Crystal & Symmetry & Case & Method & Remark & Result \\
\hline
amorphous indium gallium oxide with an atomic In:Ga ratio of 1:1 & - & Ga atom (bonded to 5 O at 1.86 to 2.04 Å), quenched sample no. 4, free of defects & LAK on r²SCAN geometries & such values missed their lab check; a learned potential made the glass & gallium-71 quadrupolar coupling C_Q 6.8 MHz \\
reduced-density amorphous InGaZnO$_{4}$ (ρ = 5.53 g cm⁻³) & - & O atom (neighbours Zn at 1.88 Å (which has 2 O), Zn at 1.89 Å (4 O), In at 2.14 Å (5 O); 3.3 Å from the defect) at an O vacancy (charge 0; the missing O was bonded to 2 In, 1 Ga and 1 Zn; nearest metals Zn at 1.5 Å, Ga at 1.6 Å, In at 2.3 Å, In at 2.6 Å and Zn at 3.8 Å) & LAK on r²SCAN geometries & such values missed their lab check; a learned potential made the glass & NQCC C_Q for ¹⁷O 4.71 MHz; EFG tensor asymmetry 0.29 \\
amorphous gallium zinc oxide with an atomic Ga:Zn ratio of 2:1 & - & Ga atom (neighbours O at 1.83, 1.86 and 1.87 Å; nearest metal Zn at 2.77 Å; 1.63 Å from the defect) with the most spin in its sphere at an O vacancy (charge +1; the missing O was bonded to 3 Ga; nearest metals Ga at 1.6 Å, Ga at 1.9 Å, Ga at 2.2 Å, Zn at 3.4 Å and Ga at 3.5 Å) & r2SCAN & a learned potential made the glass; this form is never the stable one in HSE06 & s-projected atomic spin population (PAW sphere) 0.068 electrons; p-orbital spin population in the atom's PAW sphere 0.089 electrons; n$_{d}$↑ − n$_{d}$↓ in the atom's PAW sphere 0.008 electrons \\
supported Fe_4 cluster on a single layer of WSe$_{2}$ & - & lowest-energy structure found, unreacted with the surface & PBEsol & the same calculation in r2SCAN+rVV10 missed its lab check; rests on an intact structure that is metastable against reacting with the surface & E$_{frag}$ (2 + 2 atoms, fragments adsorbed) 3.21 eV \\
silicon-doped P6₃mc GaN with 2.08% substitution on the nitrogen sublattice (9.2×10²⁰ dopant atoms/cm³) & - & periodic dopants in charge state q = 0, undoped lattice parameters from r2SCAN, w/o SOC & TASK on r²SCAN geometries & not checked against measurements; the valence band edge is ill-defined & calculated average position of the spin-majority impurity-derived gap band with respect to the valence band top 0.62 eV; calculated offset from the valence band maximum to the bottom of the majority-spin in-gap dopant band 0.51 eV; calculated majority-spin in-gap impurity band maximum above the valence band edge 0.69 eV; degree of filling of the spin-majority impurity band in the forbidden gap 100 %; weight of the majority-spin in-gap impurity states on the Si site 21 %; contribution of the atoms neighboring Si to the majority-spin in-gap impurity band 24 % \\
SiO$_{2}$ film on a relaxed Si$_{0.25}$Ge$_{0.75}$(001) substrate & - & model's 58 Ge atoms bonded to three Ge and one Si in the Si0.25Ge0.75 in a stack & PBEsol on HSE06 geometries & atoms' shifts narrowly missed their lab check; one small model of the interface; the alloy is an ordered stand-in & site-averaged Ge 2p XPS binding energy shift from the mean peak position inside the Si$_{0.25}$Ge$_{0.75}$ (initial-state approximation) 0.00 eV; lowest initial-state Ge 2p BE shift with respect to the average line position in the Si$_{0.25}$Ge$_{0.75}$ interior -0.17 eV; top of the range of initial-state Ge 2p core-level shifts referenced to the average line inside the Si$_{0.25}$Ge$_{0.75}$ 0.12 eV \\
one Pd atom on free-standing graphene with a Stone-Wales defect & - & - & RPBE on r²SCAN+rVV10 geometries & the same calculation in r2SCAN+rVV10 missed its lab check; the highest hop lies on one face, not in the crossing & transition-state energy relative to the isolated atom, for passage through the sheet 3.86 eV; energy at the through-sheet saddle point with respect to an adatom on the defect-free sheet 4.52 eV \\
TiSi2 & Fddd & C54 structure, axes b < a < c, in shear on (001) along [100], other stresses relaxed & r2SCAN & - & volumetric strain at a shear strain of 21% 0.1 %; volumetric strain at a shear strain of 24.5% 0.4 %; volumetric strain at a shear strain of 26.2% 0.6 %; volumetric strain at a shear strain of 28% 0.8 % \\
OH⁻-induced splitting of SiH$_{3}$-SnH$_{3}$ (SiGeSn model cluster) at its Si–Sn bond under aqueous conditions & - & microsolvated by 3 extra waters, 1 mol/L etchant, associative route & r²SCAN-D4/SMD//B3LYP-D4 & this method missed its lab check; a structure keeps a stray imaginary mode & G(product complex) − G(separated reactants) at 25 °C -55.0 kJ/mol \\
Si-N bond scission by aqueous HF in Si(OH)$_{3}$-N(SiH$_{3}$)$_{2}$ (a model cluster for Si3N4) & - & microsolvated by 3 extra waters, 1 mol/L etchant, associative route & r²SCAN-D4/SMD//B3LYP-D4 & this method missed its lab check & Gibbs energy change ΔG for forming the prereaction complex from the separated reactants at 25 °C 12.7 kJ/mol; ΔG(separated reactants → TS1) for Si-F formation with 2 H transfers at 25 °C 55.0 kJ/mol; free energy of intermediate 1 (adduct) at 25 °C with respect to the separated reactants 33.4 kJ/mol; free energy of the hydrogen-transfer transition state TS2 with respect to the isolated reactants at 25 °C 50.7 kJ/mol; ΔG(separated reactants → adduct Int2) at 25 °C 16.1 kJ/mol; Gibbs free energy of TS3 (Si-N bond cleavage) relative to the separated reactants at 25 °C 15.5 kJ/mol \\
amorphous In-Ga-Zn oxide (In:Ga:Zn = 2:1:1) & - & Ga atom (bonded to 4 O; 3.77 Å from the defect) at interstitial H (charge -1; as H on metal; nearest metals Ga at 1.5 Å, In at 2.3 Å, In at 2.9 Å, In at 3.1 Å and In at 3.3 Å) & HSE06 on r²SCAN geometries & such values missed their lab check; a learned potential made the glass; usually not the lowest form at this charge; includes a lasting rearrangement of the glass & gallium-71 quadrupolar coupling C_Q 11.9 MHz \\
the reaction SiIN(CH3)2* → N(CH3)2* + SiI* on Si-terminated tetragonal WSi2(112) & - & - & optB88-vdW//rev-vdW-DF2 & not checked against measurements & ΔE$_{rxn}$ (species adsorbed separately) -0.09 eV \\
gaseous IrS2 & - & name: iridium disulfide & ωB97M-V//ωB97X-D3(BJ) & spin-contaminated & electronic energy of the quartet relative to the doublet 0.18 eV \\
CH$_{3}$C on Si-terminated Mo$_{5}$Si$_{3}$(110) & - & - & rev-vdW-DF2 & this method missed its lab check & ΔE$_{form}$ (ref. CH$_{4}$(g) and H$_{2}$(g)) 1.36 eV \\
amorphous gallium zinc oxide with an atomic Ga:Zn ratio of 1:5 & - & Zn atom (neighbours O at 1.97, 1.98, 2.01 and 2.04 Å; H at 1.82 Å; nearest metal Zn at 2.82 Å; 1.82 Å from the defect) at interstitial H (charge 0; as H on metal; nearest metals Zn at 1.8 Å, Zn at 1.8 Å, Zn at 2.7 Å, Zn at 2.9 Å and Zn at 2.9 Å) & LAK on r²SCAN geometries & a learned potential made the glass; the isotropic part lacks core polarization; this form is never the stable one in HSE06 & A$_{iso}$(⁶⁷Zn) -45.4 MHz; ⁶⁷Zn hyperfine coupling A$_{xx}$ (smallest-magnitude principal value) -30.9 MHz; principal ⁶⁷Zn HFCC (middle in magnitude) -42.8 MHz; principal value of A(⁶⁷Zn) with the largest magnitude -62.6 MHz \\
clean (111) facet of Pt & - & reaction Hf(NMe2)4 → C8H23HfN4* + H* (by C-H scission; Hf(NMe2)4 = tetrakis(dimethylamido)hafnium) at a full inhibitor layer of 3-hexyne (bound by hexyne → C6H9* + ½ H2; 3.0 per nm²), less one molecule per cell,, 1.67 nm² periodic slab model & r²SCAN+rVV10 & not checked against measurements & transition-state level, with the zero of energy at the separated reactants -0.63 eV; activation energy from the adsorbed state 0.52 eV; shift of the transition-state energy by the inhibitor, inhibited less uninhibited surface, each at its best site 2.90 eV; reaction energy to the adsorbed products, relative to the separated reactants -1.23 eV \\
amorphous Al$_{2}$O$_{3}$ film surface with an areal OH density of 7.2/nm² & - & reaction [C2H5O]* + Mo(cht)(CO)3 → [C2H5O]Mo(cht)(CO)2* + CO (Mo(cht)(CO)3 = tricarbonyl(cycloheptatriene)molybdenum) at a full inhibitor layer of ethanol (bound by EtOH + OH* → C2H5O* + H2O; 5.4 per nm²), 1.11 nm² periodic slab model & HSE06-D3(BJ)//r²SCAN+rVV10 & not checked against measurements; one patch of a glass that a learned potential made; the separated products may be too high; the slab has a lower form & reaction energy from the separated reactants to the separated products 1.51 eV \\
4-layer stack of InSe in AbbA CaaC AccA CaaC stacking & - & stacking order: bottom → top, anions: uppercase & LDA & not checked against measurements & interlayer distance between the facing atomic planes of layers 1 and 2 from the bottom 2.872 Å; interlayer distance between the facing atomic planes of layers 2 and 3 from the bottom 2.951 Å; interlayer distance between the facing atomic planes of layers 3 and 4 from the bottom 2.949 Å \\
CuAu-ordered GaAlAs$_{2}$ & - & Si incorporated on the As sublattice, chemically ordered alloy, growth conditions giving the lowest formation energy, Δμ(Si) = 0 eV, Δμ(As) = -0.9 eV with respect to elemental Si and As & r²SCAN with HSE06 band edges & not checked against measurements & energy of formation for net charge 0 with the electron chemical potential at the VBM 1.47 eV; energy of formation for net charge -1 with the electron chemical potential at the VBM 1.57 eV; ΔH$_{f}$ (E$_{F}$ = E$_{VBM}$ + E$_{g}$/2) 0.65 eV \\
amorphous indium gallium zinc oxide with an atomic ratio of In:Ga:Zn = 2:3:1 & - & Ga atom (bonded to 4 O; 2.49 Å from the defect) at interstitial H (charge -1; as H on metal; nearest metals Ga at 1.6 Å, Zn at 1.7 Å, Ga at 2.5 Å, Ga at 3.0 Å and In at 3.0 Å) & r2SCAN & such values missed their lab check; a learned potential made the glass; usually not the lowest form at this charge; includes a lasting rearrangement of the glass; the sign means little, as η is near 1 & gallium-71 quadrupolar coupling C_Q -20.6 MHz; EFG tensor asymmetry 0.93 \\
clean w-ZnO(10-10) & - & reaction ZnCl2* + pyridine(g) → ZnCl2(py)* (py = pyridine) at a top Zn atom (originally bonded to 3 O), in-plane supercell area: 1.34 nm2 & rev-vdW-DF2//r²SCAN+rVV10 & not checked against measurements; a state may be metastable & ligand-uptake reaction energy -1.20 eV \\
H at the coincidence interface of Ru(0001) with β-Si3N4(0001) & - & one solute atom per 1.58 nm², matched at 25:3 surface cells, rotated by 30°, Si3N4 strained by 2.6% and 2.6% & r2SCAN & this method missed its lab check; an idealized interface, with no sites tried inside the Si3N4; may not be fully relaxed; includes a transfer of charge that parted faces wouldn't have & Rice-Wang strengthening energy per solute atom (positive = strengthening, negative = embrittling), solute remaining on the Si$_{3}$N$_{4}$ surface -0.64 eV; change in interfacial work of separation ΔW$_{sep}$ per area, solute on the Si$_{3}$N$_{4}$ side after fracture -0.06 J/m2 \\
the reaction Ni(dmap)* → Ni(CH3N(CH3)CHCH(CH3)O)* + H* on Si-terminated NiSi2(111) & - & dmap: 1-dimethylamino-2-propoxide & rev-vdW-DF2 & this method puts whole depositions too far uphill & ΔE$_{rxn}$ (species adsorbed separately) 0.45 eV \\
amorphous indium gallium zinc oxide with an atomic ratio of In:Ga:Zn = 1:1:2 & - & O atom (neighbours Ga at 1.94 Å (which has 4 O), Zn at 1.94 Å (4 O), Zn at 2.03 Å (4 O); 2.32 Å from the defect) at interstitial H (charge 0; as H on metal; nearest metals Zn at 1.8 Å, Zn at 1.8 Å, Ga at 2.5 Å, Zn at 2.9 Å and Zn at 3.0 Å) & r2SCAN & a learned potential made the glass; the structure isn't a minimum in HSE06; this form is never the stable one in HSE06 & s-projected atomic spin population (PAW sphere) 0.004 electrons; p-orbital spin population in the atom's PAW sphere 0.136 electrons \\
gas-phase ligand exchange between MoCl$_{4}$ and SiH(CH$_{3}$)$_{3}$ to form MoHCl$_{3}$ and SiCl(CH$_{3}$)$_{3}$ & - & - & r²SCAN-D4//ωB97X-D3(BJ) & not checked against measurements & TS enthalpy relative to isolated reactants (triplet surface, T = 298 K) 66.5 kJ/mol \\
tetragonal magnesium difluoride & - & As incorporated on the Mg sublattice & DD-RSH-CAM & this charge state isn't settled & minimum As–Mg interatomic distance in charge state -4 2.61 Å; As dopant offset from the lattice site at q = -4 2.01 Å; minimum As–Mg interatomic distance in charge state -5 2.54 Å; As dopant offset from the lattice site at q = -5 1.99 Å \\
wurtzite AlN alloyed with Ca and Ti at 16.7% and 16.7% of the cation sites, respectively & - & fully relaxed, single Al$_{32}$Ca$_{8}$Ti$_{8}$N$_{48}$ SQS & HSE06 & not checked against measurements & a-axis length 3.250 Å; unit-cell edge c 5.099 Å \\
polar orthorhombic (Pca21) ZrO2 with Lu on 6.25% of the cation sites and compensating vacancies on 1.56% of the O sites & - & (001) film at -2% biaxial strain, one quasi-random Zr30Lu2O63 cell & HSE06 on r²SCAN+rVV10 geometries & not checked against measurements & calculated band gap E$_{g}$ (counting any defect levels) 4.84 eV \\
non-crystalline ZrO$_{2}$ & - & reaction Zr-O + NH3 → Zr-NH2 + H-O of one molecule with one Zr-O bond, attack at the Zr of one ZrO7 unit, 2.02 Å bond taken as typical, leaving O shared by 3 Zr at 107° and 145° to this bond & PBE0-D3(BJ) on r²SCAN+rVV10 geometries & a learned potential made the glass & calculated band gap E$_{g}$ at Γ of the pristine host (no molecule present) 5.95 eV; calculated Γ-point band gap of the supercell in the pre-reaction complex 5.86 eV \\
gaseous Rh(O2CH)2 & - & name: bis(formato)rhodium & PBE0-D3(BJ)//ωB97X-D3(BJ) & not checked against measurements; a ground state's spin is unsure & adiabatic ionization energy 9.23 eV \\
the B20 CoSi(001) / 7.8 Cl atoms per nm² / B20 CoSi(001) junction & - & listed from the bottom up, close-packed rows parallel & LDA + Landauer transport & the same calculation in r2SCAN missed its lab check on sharp joins of pure metals; an idealized interface; sensitive to the cell, as the crystal has few channels; its magnetic state is unsure & spin-up specific resistance 130 fΩ m²; spin-down areal resistance 130 fΩ m² \\
pair of neutral Zn and Re atoms in vacuum & - & most stable electronic state found, E = 0 for the dissociated atoms & scalar-relativistic PBE0 & not checked against measurements; lacks spin-orbit coupling, which matters here & pair interaction energy at an interatomic distance of 1.6 Å 12.31 eV; pair interaction energy at an interatomic distance of 1.8 Å 5.422 eV; pair interaction energy at an interatomic distance of 2 Å 2.244 eV; pair interaction energy at an interatomic distance of 2.2 Å 0.855 eV; pair interaction energy at an interatomic distance of 2.4 Å 0.280 eV; pair interaction energy at an interatomic distance of 2.6 Å 0.000 eV \\